Simulation summary

| Crystal | System | Functional | Remark | Stable charge state at the Ge VBM [e] | q(E_F = E_C), Ge [e] |
|---|---|---|---|---|---|
| nitrogen–oxygen-vacancy complex in the vicinity of the Ge(001)–GeO2 interface | d_int = 0.4 Å (in a-GeO2, from interface #1) | HISS | one site in one model; shallow levels aren't counted | 1 | -1 |